formula & system & method & remark & Zr 3d5/2 core-level shift with respect to the substrate line [eV] & Zr 3d5/2 BE shift from the substrate line (initial-state part only) [eV] & core-hole screening contribution to the Zr 3d5/2 BE shift relative to the substrate signal [eV] \\
\hline
hydroxylated monoclinic ZrO2(-111), with 4.5 bridging OH per nm² & surface Zr atom (bonded to 6 O, and to I of the adsorbate; 1.5 Å below the adsorbate-free surface's top heavy atom) beside intact adsorbed SiH2I2, coverage 0.75 per nm² & r2SCAN ΔSCF on r2SCAN+rVV10 geometries & its lab check passed, but had no case like this; at best metastable, as a reacted form is lower; a bond of the surface opens; less sure for a transition metal in a compound & 0.06 & 0.09 & -0.03 \\